Computed values

Calculations on a (100)-oriented surface of TaPt$_{3}$ (space group P2$_{1}$/m) (slab: large) with BEEF-vdW, on RPBE's structures yield an adsorption energy of C by BEEF-vdW of 2.63 eV, an adsorption energy of O by BEEF-vdW of -0.79 eV and an adsorption energy of C less that of O by BEEF-vdW of 3.42 eV.